Computed values

1. Ag2CsF8Hg [#2]: r²SCAN Ag local moment 0.27 μ_B
2. MnRu2Ta [#123]: r²SCAN C_abs/V of a small sphere in water (400–700 nm) 6.5 μm²/μm³, C_abs/V of a small sphere in water (700–1350 nm) 4.0 μm²/μm³